formula; symmetry; method; effective mass of electrons [mₑ]
Na4Mg(SCN)6; P-31c; r2SCAN meta-GGA; 3.80
Ca3Ga2O6; I4/mmm; r2SCAN meta-GGA; 0.43
K3Tl3PbBr8; R-3m; r²SCAN+rVV10; 0.68
ordered CdSe0.5S0.5; P3m1; r²SCAN+rVV10; 0.14
RbH2BrF8; C2/m; r2SCAN meta-GGA; 23.00
KTlGeF6; P312; r2SCAN meta-GGA; 0.74
Cs2Cu2SeS; Amm2; r²SCAN+rVV10; 0.38
HoCrO4Br; C2/m; r2SCAN meta-GGA; 4.90
Fr2RbNiF6; I4/mmm; r²SCAN+U; 4.90
LiAg3O2; Ibam; r2SCAN meta-GGA; 1.10
K2CdZr3S8; R3m; r²SCAN+rVV10; 0.95
KTl2VCl6; R-3; r²SCAN+U+rVV10; 6.50
Li2MgSiSe4; Pmn2_1; r2SCAN meta-GGA; 0.49
C13H13FN2OS; P-1; r²SCAN+rVV10; 21.00
KSbO3-type potassium bismuthate; -; r2SCAN meta-GGA; 0.42
IrBrCl2; C2/m; r²SCAN+rVV10; 1.90
K2TlInI4; P2/m; r²SCAN+rVV10; 0.44
C15H12N4OS; P-1; r²SCAN+rVV10; 4.20
Na4BaHg3F12; Im-3; r2SCAN meta-GGA; 0.72
KPrO2; R-3m; r2SCAN meta-GGA; 0.71
K2HgUI6; R3; r²SCAN+U; 16.00
NaNpBr4; Imma; r²SCAN+rVV10; 22.00
Cs2ZnGeS4; Fddd; r²SCAN+rVV10; 0.58
KCaDyCl6; P-31c; r²SCAN+rVV10; 3.40